{"formula": "hexagonal ZrO", "case": "at 20 GPa", "xc": "WC", "calculated energy band gap [eV]": 0.00}
{"formula": "AuAgGe4P4", "sg": "P2/c", "xc": "DFT (r2SCAN)", "remark": "doubtful: it includes the strain energy of another functional's geometry", "formation energy per atom [eV/atom]": 0.19}
{"formula": "ZrTaNb6", "sg": "#38", "case": "+1.2% shear strain between [001] and [010]", "xc": "TASK", "density of states within about 0.2 eV of the Fermi energy [states/eV per atom]": 1.330}
{"formula": "Lu3TlC", "sg": "#221", "xc": "optB88-vdW", "density of states within about 0.2 eV of the Fermi energy [states/eV per atom]": 0.116}
{"formula": "Ti2Te3", "sg": "#148", "xc": "hybrid DFT (HSE06)", "density of states within about 0.2 eV of the Fermi energy [states/eV per atom]": 0.406}
{"formula": "Mg3Y3Au2Cu", "sg": "#189", "case": "-2.4% biaxial strain in the (11-20) plane", "xc": "PET-OMat-S (machine-learned potential)", "energy difference ΔE with respect to the unstrained lattice [meV atom⁻¹]": 6.755, "half-trace of the in-plane stress tensor (compression negative) [GPa]": -2.048}
{"formula": "Ga", "sg": "R-3m", "case": "-0.75% biaxial strain in the (0001) plane", "xc": "BEEF-vdW", "remark": "doubtful", "energy difference ΔE with respect to the unstrained lattice [meV atom⁻¹]": 0.811}
{"formula": "Ta2SnS4Se2", "sg": "#156", "xc": "HSE06+D3(BJ)", "density of states within about 0.2 eV of the Fermi energy [states/eV per atom]": 0.476}
{"formula": "PtCuPTe2", "sg": "#36", "case": "-1% biaxial strain in the (100) plane", "xc": "DFT (PBEsol)", "density of states within about 0.2 eV of the Fermi energy [states/eV per atom]": 0.217, "energy difference ΔE with respect to the unstrained lattice [meV atom⁻¹]": 2.240, "half-trace of the in-plane stress tensor (compression negative) [GPa]": -1.696}
{"formula": "Ba2SBr2", "sg": "#166", "xc": "rev-vdW-DF2", "formation energy per atom [eV/atom]": -2.35}
{"formula": "In2Ga3P5", "sg": "Cm", "xc": "DFT (PBEsol)", "mean atomic volume [Å3/atom]": 22.1}
{"formula": "In5Ga3As8", "sg": "#25", "case": "Pmm2 order with 38% unlike pairs", "xc": "SevenNet-l3i5 (machine-learned potential)", "formation energy per atom [eV/atom]": -0.27}